First-principles data

[transition-state theory on ωB97M-V//r2SCAN+rVV10] α-cristobalite SiO2(101) with 4.9 single silanols per nm², reaction O-SiCl3* + NH3 → O-SiCl2(NH2)* + HCl (co-reactant's ligand exchange; following O-H* + SiCl4 → O-SiCl3* + HCl; the grafted Si is bonded to one O of the surface), 1.63 nm² cell (remark: r2SCAN+rVV10 missed its lab check on barriers; the products lie above the transition state): lg(r/s⁻¹) per free surface site, gas → TS, 1 Torr, 100 °C = 3.8, lg(r/s⁻¹) per free surface site, gas → TS, 1 Torr, 200 °C = 3.6, lg(r/s⁻¹) per free surface site, gas → TS, 1 Torr, 300 °C = 3.5, lg(r/s⁻¹) per free surface site, gas → TS, 1 Torr, 400 °C = 3.5, log10(k/s⁻¹) from the adsorbed state at 100 °C = 6.0, log10(k/s⁻¹) from the adsorbed state at 200 °C = 7.5
[transition-state theory on RPBE//r2SCAN+rVV10] chlorine-covered silicon (001)-2×1 surface containing rebonded SB steps, reaction SiCl2(g) + Cl* → SiCl3* (insertion in a surface bond) at a surface Si atom that is rebonded to a step, in-plane supercell area 4.73 nm² (remark: not checked against measurements): lg(r/s⁻¹) per free surface site, gas → TS, 1 Torr, 400 °C = -6.2, lg(r/s⁻¹) per free surface site, gas → TS, 1 Torr, 600 °C = -4.5, lg(r/s⁻¹) per free surface site, gas → TS, 1 Torr, 800 °C = -3.4, lg(r/s⁻¹) per free surface site, gas → TS, 1 Torr, 1000 °C = -2.6